Computed values

CdCs2F6Ni in Fm-3m
functional: LDA+U
remark: not the ground state
magnetic moment: 0.2 μ_B/atom

AlZr4 (1 1 0) in I4/m, 19.8 Å film
functional: r²SCAN+SOC
work function φ: 3.3 eV